DFT results

bare Ir(111) surface, surface Ir atom (bonded to H and 9 Ir, and to Si of the adsorbate; 0.1 Å above the adsorbate-free surface's top heavy atom; one of 3 alike) beside the adsorbed product of the step SiH3* → SiH2* + H* (earlier: SiH4 dissociates at its bond to H), 0.98 nm⁻² coverage by RPBE ΔSCF on r2SCAN+rVV10 geometries (remark: its lab check passed, but had no case like this; one H had left the Si atom beforehand, which the equation doesn't show; the product may have lower forms) -> Ir 4f7/2 BE (vs. EF, one-point calibration to experiment) 60.50 eV, Ir 4f7/2 binding energy shift relative to the substrate peak -0.31 eV